Calculated properties

r²SCAN run on orthorhombic Ti₂TaNbSi₄ (space group Pmm2, no. 25) finished: electronic density of states near the Fermi level (within about 0.2 eV) = 0.468 states/eV per atom